Calculated properties

compound; space group; case; theory; volume [Å³/atom]
trigonal SnGe4Si; No. 156; -; r²SCAN; 24.2
monoclinic SnI3; No. 12; -; r²SCAN+D3(BJ); 48.8
monoclinic ordered In0.5Al0.5P0.5Sb0.5; No. 11; -; r²SCAN; 23.0
orthorhombic BAlAs2; No. 25; ε_biax = -1.5% in the (001) plane; SCAN+rVV10; 17.5
orthorhombic Sr2Mg3O5; No. 71; -; r²SCAN; 12.9
hexagonal RbAgTe; No. 187; -; vdW-DF3-opt2; 34.1
monoclinic Ra2MgCaSe4; No. 10; -; r²SCAN+D3(BJ); 30.5
trigonal Sc3C2; No. 164; at 5 GPa; PBEsol; 15.0
tetragonal AuGaTe2; No. 122; -; HSE06; 30.0
La2CoCuC; P4/mmm; -; PBEsol; 19.6
cubic Co2AlSi; No. 225; ε_biax = -0.8% in the (110) plane; HSE06; 10.7
trigonal In6P2As3Sb; No. 156; -; GFN1-xTB (tight binding); 28.4